Computed values

r2SCAN+rVV10 run on MgIn2Te4 (magnesium indium telluride) [R-3m, #166], at 300 K finished: median speed (heat carriers along the worst direction) = 1.1 km/s, median lifetime (heat carriers along the worst direction) = 72 ps
HSE06 with spin–orbit coupling run on Ba2AgSi3 [Fddd, #70], holes finished: highest power factor over relaxation time (300 K) = 12 ×10¹⁰ W/(m K² s), highest power factor over relaxation time (600 K) = 18 ×10¹⁰ W/(m K² s), highest power factor over relaxation time (900 K) = 15 ×10¹⁰ W/(m K² s)